Computed values

We ran a fit to the RPA's screening (on r2SCAN's bands) on LaAgTiO4 (#129) and found that its screening wave vector is 1.43 Å⁻¹.